First-principles data

With r2SCAN meta-GGA, we obtain for orthorhombic BaIS (Immm, orthorhombic) an effective mass of electrons of 0.81 m_e.

Calculations on orthorhombic AlIn<sub>2</sub>N<sub>4</sub>Sc (Cmmm, orthorhombic) with rVV10 yield an effective mass of electrons of 0.16 m_e.

With GAM, we obtain for BaTiN2 (P4/nmm) (remark: doubtful) an effective mass of electrons of 0.30 m_e.

Calculations on tetragonal Ge<sub>4</sub>PbSeTe<sub>4</sub> (I4/mmm, tetragonal) with DFT (PBEsol) (remark: doubtful: the gap is so narrow that the bands may be inverted) yield an effective mass of electrons of 0.09 m_e.

With TASK, we obtain for hexagonal CdLiSb (P6<sub>3</sub>mc, hexagonal) an effective mass of electrons of 0.07 m_e.

With vdW-DF, we obtain for tetragonal BaN<sub>4</sub>Si<sub>2</sub>Zn (I-4, tetragonal) an effective mass of electrons of 0.32 m_e.

Calculations on Sn3SiO8 (R-3) with HLE17 yield an effective mass of electrons of 0.21 m_e.

Calculations on Sr6HfO8 (Fm-3m) with r2SCAN+rVV10 yield an effective mass of electrons of 0.50 m_e.

With AM05, we obtain for Ba2BiNbO6 (C2/m) (remark: doubtful) an effective mass of electrons of 0.51 m_e.

Calculations on monoclinic GeN<sub>4</sub>SnZn<sub>2</sub> (Pc, monoclinic) with DFT (PBEsol) yield an effective mass of electrons of 0.11 m_e.

With HSEsol, we obtain for monoclinic AlN<sub>3</sub>SiZn (P2<sub>1</sub>, monoclinic) an effective mass of electrons of 0.34 m_e.

Calculations on tetragonal AlReSn (I4mm, tetragonal) with r2SCAN meta-GGA yield an effective mass of electrons of 0.40 m_e.

Calculations on monoclinic Br<sub>4</sub>K<sub>2</sub>Sn (C2/m, monoclinic) with r2SCAN meta-GGA yield an effective mass of electrons of 0.64 m_e.

With TM, we obtain for cubic F<sub>6</sub>KTlZn<sub>2</sub> (Fm-3m, cubic) an effective mass of electrons of 0.75 m_e.

Calculations on monoclinic AsLaS<sub>2</sub> (Cm, monoclinic) with mTASK (remark: doubtful) yield an effective mass of electrons of 0.64 m_e.

Calculations on rhombohedral Bi<sub>2</sub>NaO<sub>6</sub>Ta (R3, rhombohedral) with DFT (PBEsol) yield an effective mass of electrons of 0.87 m_e.